clean surface of amorphous InGaZnO4, etch step HF(g) → F (on 1 Zn) + H (on 1 O) (HF splitting its H-F bond, starting over Zn and O), 1.16 nm² cell | HSE06-D3(BJ)//r²SCAN+rVV10 (remark: not checked against measurements; one patch of a glass that a learned potential made) | adsorption energy E_ads prior to reaction, with negative values for exothermic adsorption -0.53 eV | reaction energy referenced to the separated reactants -1.61 eV | energy change for the same dissociation on going from isolated reactants to the most stable product identified (whose bonding need not match the equation) -1.70 eV
Cl-terminated Ge(001)-(2×1) except at the reaction site, reaction GeH4(g) → GeH3* + H* (dissociative adsorption) at the two atoms of one dimer (bare Ge and bare Ge), 2.56 nm² cell | RPBE//r²SCAN+rVV10 (remark: not checked against measurements) | E_ads of the unreacted molecule (negative = bound) -0.13 eV | ΔE_rxn from the separated reactants to the product, at the most favourable site found -1.00 eV